First-principles data

* ScMgHf (P-3m1, No. 164): r2SCAN meta-GGA D_calc 5.86 g/cm3, decomposition energy ΔEd (compound minus competing phases) 37 meV atom⁻¹, cohesive energy (E_coh) 4.02 eV per atom, N(EF) 0.91 per eV per atom